Computed values

1. gas-phase reaction W(CO)5(OH2) → W(CO)5 + H2O: a collision-limit estimate on PBE0-D3(BJ) (remark: not checked against measurements) log10 of an upper bound on the high-pressure rate constant in s⁻¹ at 200 °C 7.1, log10 of an upper bound on the high-pressure rate constant in s⁻¹ at 300 °C 8.7, log10 of an upper bound on the high-pressure rate constant in s⁻¹ at 400 °C 9.8
2. α-cristobalite SiO₂(101) surface with 4.9 single silanol groups/nm², reaction O-AlEt2* + H → O-AlEt(CH2CH2)* + H2 (hydrogen abstraction by a radical; following O-H* + AlEt3 → O-AlEt2* + C2H6; the grafted Al is bonded to one O and one OH of the surface), 1.63 nm² supercell: r²SCAN+rVV10 vacuum-referenced highest occupied level of the unreacted slab -5.91 eV, slab LUMO energy relative to vacuum before the reaction step -1.64 eV, Δμ⊥ per cell (TS minus unreacted surface, positive toward vacuum) -0.15 e Å, Hirshfeld (stockholder) charge of the reacting C atom in the transition structure -0.07 e